Simulation summary

DFT-HSE06 run on europium (P63/mmc, hexagonal), (0001) slab, 12.2 Å film finished: work function Φ = 2.78 eV [expt.: Eu (bcc, Im-3m): work function = 2.5 eV]